RhTe6I3 (R-3c), I vacancy | r2SCAN+rVV10 with HSE06 band edges | unpaired electrons (charge +1) 0.00 | unpaired electrons (charge 0) 1 | unpaired electrons (charge -1) 0.00
alpha-PtO2 (#186), platinum monovacancy | r2SCAN+rVV10 with HSE06 band edges (remark: further charges may be stable) | unpaired electrons (charge 0) 0.00 | unpaired electrons (charge -1) 3 | unpaired electrons (charge -2) 2 | unpaired electrons (charge -3) 1
ordered Ga0.5Al0.5P (#115), aluminum interstitial | r2SCAN with HSE06 band edges (remark: further charges may be stable) | unpaired electrons (charge +3) 0.00 | unpaired electrons (charge +2) 1 | unpaired electrons (charge +1) 0.00
SrTiO3 (R-3c), Eu on Sr's site | r2SCAN with HSE06 band edges (remark: By its imaginary polar vibration the perfect crystal would distort at 0 K, and these numbers are for the undistorted form) | unpaired electrons (charge +1) 6 | unpaired electrons (charge 0) 7
r-BS (R-3m), S vacancy | r2SCAN+rVV10 with HSE06 band edges | unpaired electrons (charge +1) 1 | unpaired electrons (charge 0) 0.00 | unpaired electrons (charge -2) 0.00
BaMg3TiN4 (#8), niobium-for-titanium substitution | r2SCAN with HSE06 band edges | unpaired electrons (charge +1) 0.00 | unpaired electrons (charge 0) 1
Ba8Al10O5(BO3)12 (#2), oxygen monovacancy, site 2i at 0.32 0.29 0.09 | r2SCAN with HSE06 band edges | unpaired electrons (charge +2) 0.00 | unpaired electrons (charge 0) 0.00 | unpaired electrons (charge -1) 1
4H-SiC, silicon monovacancy, site 2a at 0 0 0 | r2SCAN with HSE06 band edges | unpaired electrons (charge +2) 0.00 | unpaired electrons (charge +1) 1 | unpaired electrons (charge 0) 0.00 | unpaired electrons (charge -1) 3 | unpaired electrons (charge -2) 2 | unpaired electrons (charge -3) 1
ordered ZnSe0.75S0.25 (#215), manganese-for-zinc substitution | r2SCAN with HSE06 band edges | unpaired electrons (charge 0) 5
ScAlCO (#186), carbon on the oxygen site | r2SCAN with HSE06 band edges (remark: further charges may be stable) | unpaired electrons (charge 0) 2 | unpaired electrons (charge -1) 1 | unpaired electrons (charge -2) 0.00
Zn3BeS4 (#121), zinc interstitial | r2SCAN with HSE06 band edges (remark: further charges may be stable) | unpaired electrons (charge +2) 0.00 | unpaired electrons (charge +1) 1 | unpaired electrons (charge 0) 0.00 | unpaired electrons (charge -2) 0.00
KLi4NbO5 (#2), fluorine-for-oxygen substitution, site 2i at 0.47 0.16 0.78 | r2SCAN with HSE06 band edges | unpaired electrons (charge +1) 0.00 | unpaired electrons (charge 0) 1
Li3NbO4 (#13), magnesium-for-lithium substitution, site 2e at 0 0.63 0.25 | r2SCAN with HSE06 band edges | unpaired electrons (charge +1) 0.00 | unpaired electrons (charge 0) 1 | unpaired electrons (charge -1) 0.00
BaSe2 (#15), fluorine-for-selenium substitution | r2SCAN+rVV10 with HSE06 band edges | unpaired electrons (charge +1) 0.00 | unpaired electrons (charge 0) 1 | unpaired electrons (charge -1) 0.00
ScVO4 (#63), molybdenum-for-vanadium substitution | r2SCAN with HSE06 band edges (remark: further charges may be stable) | unpaired electrons (charge +1) 0.00 | unpaired electrons (charge 0) 1
SrCu2O2 (#141), oxygen interstitial | r2SCAN with HSE06 band edges (remark: further charges may be stable) | unpaired electrons (charge 0) 0.00 | unpaired electrons (charge -1) 1 | unpaired electrons (charge -2) 0.00
SnHPO4 (#14), hydrogen monovacancy | r2SCAN+rVV10 with HSE06 band edges (remark: further charges may be stable) | unpaired electrons (charge 0) 1 | unpaired electrons (charge -1) 0.00
Sc3In3ZrSe8 (R-3m), Zr on Sc's site | r2SCAN+rVV10 with HSE06 band edges | unpaired electrons (charge 0) 1
Mg5CdO6 (#12), nitrogen-for-oxygen substitution, site 4i at 0.24 0 0.77 | r2SCAN with HSE06 band edges | unpaired electrons (charge +1) 2 | unpaired electrons (charge 0) 1 | unpaired electrons (charge -1) 0.00
Pr2(HPO3)3·H2O (#14), nitrogen-for-oxygen substitution, site 4e at 0.34 0.12 0.8 | r2SCAN with HSE06 band edges | unpaired electrons (charge +1) 0.00 | unpaired electrons (charge 0) 1 | unpaired electrons (charge -1) 0.00
tetragonal perovskite BaTiO3, sulfur-for-oxygen substitution, site 1b at 0.5 0.5 0.04 | r2SCAN with HSE06 band edges (remark: By its imaginary polar vibration the perfect crystal would distort at 0 K, and these numbers are for the undistorted form) | unpaired electrons (charge +3) 1 | unpaired electrons (charge +2) 0.00 | unpaired electrons (charge 0) 0.00
Nd2Ti2O5S2 (I4/mmm), Fe on Ti's site | r2SCAN with HSE06 band edges (remark: further charges may be stable) | unpaired electrons (charge -1) 5 | unpaired electrons (charge -2) 4
kieserite (MgSO4·H2O), hydrogen monovacancy | r2SCAN with HSE06 band edges (remark: further charges may be stable) | unpaired electrons (charge 0) 1 | unpaired electrons (charge -1) 0.00
KTP-type KSnO(PO4), nitrogen-for-oxygen substitution, site 4a at 0.01 0.49 0.42 | r2SCAN with HSE06 band edges | unpaired electrons (charge +2) 1 | unpaired electrons (charge +1) 0.00 | unpaired electrons (charge 0) 1 | unpaired electrons (charge -1) 0.00